Within DFT (PBEsol), the band of the Si-H stretch of SiH bonded to three Si (4 modes per cell) on Si(100)-(2×1), with one OH and one H on each dimer, and every OH on the same side of the row (1.2 nm² cell) (remark: not checked against measurements) is found to have an IR intensity per cell with the field normal to the surface of 57 km/mol.

Within HSE06 on r²SCAN geometries, a Ga atom (with a share of the trapped electrons; neighbours O at 1.91, 1.92 and 1.95 Å; nearest metal Zn at 2.37 Å; 2.94 Å from the defect) at interstitial H (charge -1; as a hydroxyl; nearest metals Ga at 2.3 Å, Zn at 2.5 Å, Ga at 2.8 Å, Zn at 2.8 Å and Ga at 2.9 Å) in a-InGaZnO (In:Ga:Zn = 1:3:2) (remark: such values missed their lab check; a learned potential made the glass; metals trap two of the electrons, and in HSE06 such forms are almost never as stable as charge +1) is found to have a gallium-71 quadrupolar coupling C_Q of -27.8 MHz and a η_Q of 0.03.

A C atom (bonded to 3 H and C; one of 2 alike) of intact adsorbed iPrOH on amorphous InGaZnO4 surface with OH at an areal density of 6.9 nm⁻² (areal coverage of 0.86 per square nanometer) was studied in PBEsol ΔSCF on r²SCAN+rVV10 geometries (remark: not checked against measurements; one small patch, and a learned potential made the glass; the surface is metastable, as it has a lower form), where its core-level C 1s binding-energy shift (relative to C bonded to 3 H and C in gaseous iPrOH) equals -0.52 eV.

the gas-phase dissociative electron attachment e⁻ + MoO2Me → MoO2⁻ + CH3 was studied in PBE0-D3(BJ)//ωB97X-D3(BJ) (remark: not checked against measurements), where its thermodynamic threshold energy at 0 K equals 0.91 eV.

the gas-phase dissociation MnI(CO)5⁻ → Mn(CO)5 + I⁻ was studied in ωB97M-V//ωB97X-D3(BJ) (remark: not checked against measurements), where its dissociation energy at 0 K equals 0.86 eV.

Within rev-vdW-DF2, Ta((CH3)3CNH)(NH2) adsorbed on N-terminated ε-TaN(10-11) is found to have a maximum Ta-N bond length within the adsorbate of 2.18 Å and an intra-adsorbate C–N bond length of 1.51 Å.

a neutral Be atom interacting with a neutral Y atom in vacuum (for the lowest-energy unrestricted determinant found) was studied in scalar-relativistic LDA (remark: unlike r2SCAN's), where its N↑ − N↓ at 0.2 Å separation equals 1, its N↑ − N↓ at 0.25 Å separation equals 1 and its N↑ − N↓ at 1.8 Å separation equals 3.

Within HSE06 hybrid DFT, Al on Zr's site next to N on O's site in HfZrO4 (Pc) (an ordered alloy, in its lowest form at each charge) (remark: the supercell may bias an open shell's anisotropy; not checked against measurements) is found to have a lowest eigenvalue of the elastic dipole tensor in charge state +1, with the Fermi level at the VBM (positive for lattice expansion) of -0.1 eV, a middle eigenvalue of the elastic dipole tensor, charge state +1, E_F at the valence band maximum (positive for lattice expansion) of 1.4 eV and an elastic dipole tensor, max. principal value (q = +1, E_F at VBM, > 0 for expansion) of 3.9 eV.

The reaction OMe* + SiMe3(NMe2) → NMe2* + SiMe3(OMe) (SiMe3(NMe2) = (dimethylamino)trimethylsilane) on (101)-oriented α-cristobalite SiO2 capped with 4.9 OCH3 per nm² of surface (lateral cell area: 1.63 nm²) was studied in rev-vdW-DF2//r²SCAN+rVV10 (remark: not checked against measurements), where its energy change of reaction from isolated reactants to adsorbed products equals -0.34 eV, its ΔE, separated reactants → separated products equals 0.06 eV and its gaseous product desorption energy equals 0.40 eV.

The (H_i–H_i) defect complex in monoclinic hafnia (net spin moment: 0 μB for charge 0, 1 μB for charge -1) was studied in DD-r²SCAN (remark: one charge is never the lowest (negative U); from an extrapolated curve; such values missed their lab check), where its reorganisation energy λ for q = -1, starting at the q = 0 equilibrium geometry equals 1.06 eV.

Within LAK, Ru2Si (Pnma) (remark: not checked against measurements) is found to have a ballistic-limit conductance per cross-sectional area, current crossing the (111) plane of 0.637 ×10¹⁵ S/m² and an orientation-averaged ballistic conductance per unit area of 0.604 ×10¹⁵ S/m².

Within ωB97M-V//ωB97X-D3(BJ), the gas-phase dissociation Si(iBu)Cl2⁻ → SiCl2⁻ + iBu (remark: not checked against measurements) is found to have a dissociation energy at 0 K of 3.06 eV.

Within RPBE, the coincidence interface of Al3Sc(111) with Ta-terminated WC-type TaN(0001) (surface cell ratio 1:4, misorientation 0°, ε1 = -1.6% and ε2 = -1.6% in TaN) (remark: not checked against measurements; an idealized interface; its electronic or magnetic state is unsure) is found to have a work of cleavage in Al3Sc, interfacial layer retained at the interface of 2.33 J/m^2.

the reaction CH3NC(CH3)O* + O* → CH3C(O)NCH2* + OH* on the Ru(0001) surface was studied in rev-vdW-DF2, where its d(C–H) at the transition state for the bond being cleaved equals 1.46 Å, its d_TS(H-O), forming bond equals 1.25 Å, its rigid-slab imaginary frequency at the first-order saddle point, given as a positive number equals 1405 1/cm, its q_ads(TS), net Bader charge equals -1.23 e and its ΔE_ZPE‡ for the forward reaction equals -0.15 eV.

dissociative electron attachment to gas-phase WBr2 yielding Br⁻ and WBr was studied in r²SCAN-D4//ωB97X-D3(BJ) (remark: not checked against measurements), where its thermodynamic threshold energy at 0 K equals 0.62 eV.

Within r²SCAN+rVV10, the band of the bend of OH bonded to two In (one mode per cell) at the reacting site before the step O-H* + SiMe3(NMe2) → O-SiMe3* + HNMe2 on hydroxylated (111) facet of bixbyite-structured In2O3 with 3.4 bridged OH groups/nm² (lateral cell size 1.8 nm²) (remark: not checked against measurements) is found to have an IR intensity per cell with the field normal to the surface of 0.1 km/mol.